3C-SiC [F-43m], Cu on Si's site, charge -1, 2 unpaired electrons, no free-carrier scattering, 1e20 defects/cm³; HSE06 (partly with r2SCAN force constants) + T-matrix and Boltzmann transport (remark: the same calculation in r2SCAN missed its lab check on dopants that give free carriers; leaves out scattering by the defect's spin or reorientation; rough, as its electronic state depends on the k-points); mean phonon-defect scattering rate at 2 THz (mass perturbation only): 0.12 ns⁻¹; mean phonon-defect scattering rate at 3 THz (mass perturbation only): 0.72 ns⁻¹; mean phonon-defect scattering rate at 4 THz (mass perturbation only): 3.1 ns⁻¹; mean phonon-defect scattering rate at 6 THz (mass perturbation only): 47 ns⁻¹; mean phonon-defect scattering rate at 8 THz (mass perturbation only): 120 ns⁻¹; mean phonon-defect scattering rate at 12 THz (mass perturbation only): 46 ns⁻¹
rhombohedral AlLaO3 [R-3c], B at the La position; hybrid DFT (HSE06) (remark: r2SCAN misplaces the host's 4f levels; a lower state may be missing; the host's gap may be too narrow); (0/+1) donor level above the valence band: 0.47 eV; (0/+1) donor level below the conduction band: 5.01 eV; (-2/0) transition level above the valence band: 5.06 eV; (-2/0) transition level below the conduction band: 0.42 eV
amorphous indium gallium zinc oxide with an atomic ratio of In:Ga:Zn = 2:1:3, O atom (bonded to 1 In, 1 Ga and 1 Zn; 2.93 Å from the defect) at interstitial H (charge -1; as H on metal; nearest metals Zn at 1.6 Å, Zn at 1.7 Å, Ga at 2.5 Å, Zn at 2.5 Å and Ga at 3.0 Å); HSE06 on r2SCAN geometries (remark: such values missed their lab check; a learned potential made the glass; usually not the lowest form at this charge); ¹⁷O QCC (C_Q): -6.22 MHz
Rh [Fm-3m], Bi_Rh at the 1/2⟨110⟩ edge dislocation, b = 1/2⟨110⟩, line direction ⟨112⟩, slip plane (111), defect spacing of 9.3 Å along the line; RPBE on PBEsol geometries (remark: the same calculation in r2SCAN missed its lab check in other metals); defect–dislocation binding energy, positive for attraction: 0.95 eV
beta-Ga2O3, H at an interstitial site complexed with Li at the Ga position, charge +1, spin 1, on the Ga site with 4 O at a mean 1.84 Å, about Cs symmetry, nucleus: Ga with 4 O at 1.82 to 1.89 Å, 1.89 Å from the atom with the most spin, mean of 2 alike; PBEsol on HSE06 geometries; N↑ − N↓ in the atom's Voronoi cell: -0.004 electrons
amorphous In-Ga oxide (In:Ga = 1:5), Ga atom (neighbours O at 1.80, 1.84, 1.84 and 1.85 Å; nearest metal Ga at 2.90 Å; 2.68 Å from the defect) at an O vacancy (charge +2; the missing O was bonded to 3 Ga; nearest metals Ga at 2.1 Å, Ga at 2.3 Å, Ga at 2.7 Å, Ga at 2.7 Å and Ga at 3.8 Å); LAK on r2SCAN geometries (remark: such values missed their lab check; a learned potential made the glass); ⁷¹Ga quadrupole coupling C_Q (eQV_zz/h): 20.7 MHz; η_Q: 0.67
β-Si3N4(0001) (clean surface), etch step PF3(g) → F (on 1 Si) + PF2 (on 1 N and 1 Si) (PF3 breaking its P-F bond), 1.50 nm² surface cell; r2SCAN+rVV10 (remark: the saddle covers only a later part of the step; the surface is metastable, as it has a lower form); zero-point correction to the barrier measured from the separated reactants: 0.07 eV
the gas-phase abstraction Ga(C2H5)3 + CH3 → Ga(CH3CH)(C2H5)2 + CH4; ωB97M-V//ωB97X-D3(BJ); Eckart tunnelling correction κ for the highest-energy TS at 100 °C: 5.9; Eckart tunnelling correction κ for the highest-energy TS at 200 °C: 2.8; Eckart tunnelling correction κ for the highest-energy TS at 300 °C: 2; Eckart tunnelling correction κ for the highest-energy TS at 400 °C: 1.7